{"formula": "MnCoNi2", "sg": "#25", "case": "(001) biaxial strain, ε = -4.5%", "xc": "PBEsol", "density of states N(E) averaged over approximately EF ± 0.4 eV [states/eV per atom]": 1.278, "spin polarization near EF [%]": 26.60, "largest on-site spin moment [μ_B]": 2.756, "average in-plane stress (tensile positive) [GPa]": -17.22}
{"formula": "Li2NiCuO4", "sg": "#74", "xc": "PBE+U", "density of states N(E) averaged over approximately EF ± 0.4 eV [states/eV per atom]": 0.286, "spin polarization near EF [%]": 93.67, "largest on-site spin moment [μ_B]": 0.956}
{"formula": "HfTaN", "sg": "#6", "case": "Pm configuration, 50% heteroatomic pairs", "xc": "r2SCAN", "density of states N(E) averaged over approximately EF ± 0.4 eV [states/eV per atom]": 0.314}
{"formula": "TaW3S8", "sg": "Pmm2", "case": "at 2 GPa", "xc": "optB88-vdW", "density of states N(E) averaged over approximately EF ± 0.4 eV [states/eV per atom]": 0.212}
{"formula": "Ga6N3P2As", "sg": "#156", "case": "(0001) biaxial strain, ε = +1.2%", "xc": "PBEsol", "density of states N(E) averaged over approximately EF ± 0.4 eV [states/eV per atom]": 0.077, "E(ε) − E(0) [meV/atom]": 2.832, "average in-plane stress (tensile positive) [GPa]": 2.455}
{"formula": "ordered TaWSe2.5Te1.5", "sg": "#156", "case": "(0001) biaxial strain, ε = -0.75%", "xc": "PBE+D3(BJ)", "remark": "doubtful: the average over energy may be far from the value at the Fermi level itself, and can even change the other way", "density of states N(E) averaged over approximately EF ± 0.4 eV [states/eV per atom]": 0.444}
{"formula": "SnMoS2Se2", "sg": "#156", "case": "(0001) biaxial strain, ε = +0.75%", "xc": "rVV10", "density of states N(E) averaged over approximately EF ± 0.4 eV [states/eV per atom]": 0.285, "E(ε) − E(0) [meV/atom]": 1.177, "average in-plane stress (tensile positive) [GPa]": 1.074}
{"formula": "RuCoNi2Si8", "sg": "#160", "case": "at a pressure of 8 GPa", "xc": "PBEsol", "density of states N(E) averaged over approximately EF ± 0.4 eV [states/eV per atom]": 0.253}
{"formula": "Ge5C7", "sg": "Cm", "case": "-0.75% biaxial strain in the (010) plane", "xc": "LDA", "density of states N(E) averaged over approximately EF ± 0.4 eV [states/eV per atom]": 0.156}
{"formula": "ordered NbSe1.25Te0.75", "sg": "#156", "xc": "LDA", "remark": "doubtful", "density of states N(E) averaged over approximately EF ± 0.4 eV [states/eV per atom]": 0.766}
{"formula": "Y3Al2", "sg": "P42/mnm", "case": "+2.4% uniaxial strain along [001]", "xc": "PBE", "density of states N(E) averaged over approximately EF ± 0.4 eV [states/eV per atom]": 1.185, "E(ε) − E(0) [meV/atom]": 2.799, "uniaxial stress σ (positive in tension) [GPa]": 1.443}
{"formula": "Ta3NbS10", "sg": "P4mm", "case": "at 4 GPa", "xc": "PBEsol", "density of states N(E) averaged over approximately EF ± 0.4 eV [states/eV per atom]": 0.417}
{"formula": "ZrTi6N7", "sg": "#166", "case": "at a pressure of 20 GPa", "xc": "PBE", "density of states N(E) averaged over approximately EF ± 0.4 eV [states/eV per atom]": 0.384}
{"formula": "TaNb3Co8", "sg": "R3m", "xc": "LDA", "density of states N(E) averaged over approximately EF ± 0.4 eV [states/eV per atom]": 1.489}
{"formula": "Sn5Ge7", "sg": "P3", "xc": "PBE", "density of states N(E) averaged over approximately EF ± 0.4 eV [states/eV per atom]": 0.121}
{"formula": "NbMo7N8", "sg": "P3m1", "xc": "LAK", "density of states N(E) averaged over approximately EF ± 0.4 eV [states/eV per atom]": 0.416}
{"formula": "Hf3V3Al6C10", "sg": "P-3m1", "case": "-0.75% biaxial strain in the (0001) plane", "xc": "PBEsol", "density of states N(E) averaged over approximately EF ± 0.4 eV [states/eV per atom]": 0.227, "E(ε) − E(0) [meV/atom]": 2.123, "average in-plane stress (tensile positive) [GPa]": -3.982}
{"formula": "W2TaSnS8", "sg": "P-6m2", "xc": "LDA", "density of states N(E) averaged over approximately EF ± 0.4 eV [states/eV per atom]": 0.250}
{"formula": "Hf3Mo3C2N4", "sg": "#164", "case": "at a pressure of 5 GPa", "xc": "PBEsol", "density of states N(E) averaged over approximately EF ± 0.4 eV [states/eV per atom]": 0.444}
{"formula": "Ru2CoPtSi8", "sg": "#166", "xc": "AM05", "density of states N(E) averaged over approximately EF ± 0.4 eV [states/eV per atom]": 0.414}
{"formula": "TaSi5C3Ge3", "sg": "Pm", "xc": "r2SCAN", "density of states N(E) averaged over approximately EF ± 0.4 eV [states/eV per atom]": 0.266}
{"formula": "ZrP2", "sg": "Pnma", "xc": "revPBE", "remark": "doubtful: the average over energy may be far from the value at the Fermi level itself, and can even change the other way", "density of states N(E) averaged over approximately EF ± 0.4 eV [states/eV per atom]": 0.181}
{"formula": "TiMo2TaTe8", "sg": "#25", "xc": "r2SCAN", "density of states N(E) averaged over approximately EF ± 0.4 eV [states/eV per atom]": 0.551}
{"formula": "Li4Sr", "sg": "#194", "case": "+1.2% axial strain in the [0001] direction", "xc": "WC", "density of states N(E) averaged over approximately EF ± 0.4 eV [states/eV per atom]": 0.618}